crystal, case, method, remark, result
"hydroxylated α-cristobalite SiO2(101) (single silanols, 4.9 OH/nm²)", "Hf atom (in Cl3H2HfO2Y; bonded to O and 3 Cl) of the adsorbed product of the step Y-O-H* + HfCl4 → Y-O-HfCl3* + HCl (earlier: YCp3 binds at O-H and loses Cp as CpH, then H2O replaces the grafted group's Cp with OH, releasing CpH (twice)), coverage 0.61 per nm²", HSE06 ΔSCF on r²SCAN+rVV10 geometries, "not checked against measurements; one OH had gained or lost an atom beforehand, which the equation doesn't show; the product may have lower forms; less sure for a transition metal in a compound", ΔBE(Hf 4f7/2) vs. gas-phase HfCl4 (reference Hf bonded to 4 Cl) -1.40 eV
bare monoclinic HfO2(-111), "surface Hf atom (bonded to 6 O, and to C of the adsorbate; 0.8 Å below the adsorbate-free surface's top heavy atom) beside intact adsorbed GaMe3, coverage 0.76 per nm²", HSE06 ΔSCF on r²SCAN+rVV10 geometries, "its lab check passed, but had no case like this; less sure for a transition metal in a compound", ΔE_B(Hf 4f7/2) relative to the substrate line 0.10 eV